Simulation summary

1. Pd3Ag2Sn (C2/m, monoclinic), Pt_Pd (next to 6 Ag, 4 Pd and 2 Sn), 1 out of 18: DFT (LDA) near-Fermi-level density of states (DOS, window half-width ≈ 0.4 eV) 0.301 states/eV per atom
2. BaGaP2O8 (C2/m, monoclinic), Ge_P, 1 out of 6: r2SCAN+SOC near-Fermi-level density of states (DOS, window half-width ≈ 0.4 eV) 0.756 states/eV per atom
3. TaIr (Pmma, orthorhombic), Nb_Ta (site 2 of 2), 4.17% Nb doping: mBEEF (remark: doubtful: the cells may differ in a second way, such as a distortion that only some of them made, so their differences needn't come from the stated change) near-Fermi-level density of states (DOS, window half-width ≈ 0.4 eV) 0.635 states/eV per atom
4. AlB2-type UB2, neutral V_B, 36-atom host supercell: DFT-PBEsol near-Fermi-level density of states (DOS, window half-width ≈ 0.4 eV) 1.077 states/eV per atom